First-principles data

Within ωB97M-V/SMD//B3LYP-D4 with no outer waters, [Co(C<sub>2</sub>H<sub>3</sub>O<sub>2</sub>)(H<sub>2</sub>O)<sub>5</sub>]2+ in water (octahedral, singlet, ligand bound by 1 carboxyl O; ligand, in any protonation state: acetate) is found to have a Co-O(carboxyl) bond order (Wiberg) of 0.47, a lowest Co–OH2 Wiberg bond index of 0.30 and a max. WBI(Co–OH2) of 0.41.